* Ru₂IrNi₂Al₅ (space group P4mm, No. 99): DFT (PBEsol) unit cell dimension a 2.968 Å, c-axis length 14.38 Å, ρ 8.473 g cm⁻³, average nearest-neighbor distance ⟨d_NN⟩ 2.521 Å, shortest Al–X distance (X in the first shell) 2.478 Å, maximum first-shell bond length around aluminum 3.041 Å
* MgFe₂Al₂O₆ (space group Pnnm, No. 58): PBE+U unit cell dimension a 5.042 Å, cell parameter along the b axis 5.738 Å, c-axis length 8.927 Å
* rock-salt GaAs: DFT (PBE) density of states within about 0.2 eV of the Fermi energy 0.550 states/eV per atom, average band velocity magnitude at E_F 9.529 10⁵ m/s
* PbZrO₂I₂ (space group P4mm, No. 99): SevenNet-0+D3(BJ) (machine-learned potential) polycrystalline shear modulus in the Voigt-Reuss-Hill approximation 21.47 GPa, polycrystalline Young's modulus (Hill) 54.99 GPa, elastic modulus C11 110.5 GPa, elastic modulus C12 41.69 GPa, elastic modulus C13 19.76 GPa, elastic modulus C33 43.13 GPa
* CdC₂Se₂ (space group Pc, No. 7): DFT (PBEsol) heat of formation 0.9 eV atom⁻¹
* ordered Mg₀.₇₅Zn₀.₂₅O (space group P4/mmm, No. 123): PET-MAD-S 1.6+D3(BJ) (machine-learned potential) V/N 9 A^3/atom
* ordered Hf₀.₂₅Zr₀.₇₅O₂ (space group Amm2, No. 38), under biaxial strain of +1.5% in the (001) plane: HSE06@PBE calculated direct band gap 5.981 eV
* HfZr3N4 (space group Cmmm): DFT (r2SCAN) calculated E_g 0.0 eV
* ordered AlAs₀.₅Sb₀.₅ (space group P4̄m2, No. 115), same cell size and shape as Ga₂AsSb: DFT (r2SCAN) polycrystalline shear modulus in the Voigt-Reuss-Hill approximation 38.08 GPa, polycrystalline Young's modulus (Hill) 96.21 GPa, elastic modulus C11 126.0 GPa, elastic modulus C12 27.19 GPa, elastic modulus C13 50.40 GPa
* CuGaSiO₄ (space group Cc, No. 9), under biaxial strain of +1% in the (001) plane: r²SCAN+D4 V/N 11 A^3/atom
* CoPdSn₄ (space group P4/mmm, No. 123): RPBE V/N 22 A^3/atom
* AsAlNP (space group R3m, No. 160): DFT (LDA) min. optical phonon freq. at Γ (imag. as negative) 121.0 cm^-1
* MnFe₆Co (space group I4/mmm, No. 139): DFT (PBE) V/N 11 A^3/atom
* ZrCl₄ (space group P2/c, No. 13): optB88-vdW (remark: doubtful) directionally averaged hole effective mass (harmonic mean) 1.553 m₀
* LaOs3Si2 (space group P6/mmm): DFT (PBEsol) V/N 17 A^3/atom
* MgMn₄S₆ (space group R3̄, No. 148): TPSS net magnetic moment μ 0.2 Bohr magnetons per atom
* Sn₂GeSi₃N₈ (space group Pm, No. 6): PET-OMAD-S (machine-learned potential) V/N 13 A^3/atom
* Chevrel-phase Mo₆PbS₈, under biaxial strain of -3% in the (0001) plane: SevenNet-0 (machine-learned potential) E_strain 10.09 meV atom⁻¹, average of the two in-plane principal stresses (tension taken as positive) -2.853 GPa
* CuRhAl (space group Pmmm, No. 47): DFT (PBE) V/N 16 A^3/atom
* Hf₄Zr₃N₇ (space group R3̄m, No. 166): PET-OMAD-S (machine-learned potential) B_0 254 GPa
* ordered Hf₀.₂₅Ti₀.₇₅O₂ (space group P2/m, No. 10): DFT (LDA) unit cell dimension a 4.602 Å, cell parameter along the b axis 2.999 Å, c-axis length 9.212 Å, ρ 5.879 g cm⁻³, average nearest-neighbor distance ⟨d_NN⟩ 1.953 Å, angle β between the conventional lattice vectors a and c 90.10 °
* LaScTa2O8 (space group Cm): DFT (PBEsol) min. optical phonon freq. at Γ (imag. as negative) 64.67 cm^-1
* NbWO4 (space group Cmmm): revTPSS density of states within about 0.2 eV of the Fermi energy 0.468 states/eV per atom
* ScTlS2 (space group P63/mmc), +2.4% biaxial strain in the (10-10) plane, other dimensions held: DFT (PBE) average nearest-neighbor distance ⟨d_NN⟩ 2.784 Å, shortest Tl–X distance (X in the first shell) 3.272 Å, maximum first-shell bond length around thallium 3.297 Å
* ReMoS₂Se₂, 2D form, strained +0.5% along both in-plane axes: DFT (LDA) calculated E_g 0.0 eV
* Pt₂CoPdSi₈ (space group R3̄m, No. 166): DFT (PBE) heat of formation -0.4 eV atom⁻¹
* ordered Hf₀.₇₅Zr₀.₂₅N (space group Cmmm, No. 65): DFT (PBE) density of states within about 0.2 eV of the Fermi energy 0.290 states/eV per atom
* Mn₃Co₃Pt₂ (space group P4mm, No. 99): PET-OMat-S (machine-learned potential) (remark: not the ground state) V/N 13 A^3/atom
* ThCN (space group C2/m, No. 12), under biaxial strain of -1% in the (100) plane: DFT (r2SCAN) min. optical phonon freq. at Γ (imag. as negative) 92.86 cm^-1, relative permittivity ε_r (electronic contribution, averaged over directions) 6.591, direction-averaged n(0) 2.567
* Ga₈SnGeO₁₆ (space group P1̄, No. 2), under biaxial strain of -3% in the (010) plane: PBEsol+D3 calculated direct band gap 2.397 eV
* LiYAgP₂ (space group Pmmm, No. 47): vdW-DF-cx V/N 17 A^3/atom
* InAlPAs (space group Pmn2₁, No. 31): PET-OMat-S (machine-learned potential) min. optical phonon freq. at Γ (imag. as negative) 38.92 cm^-1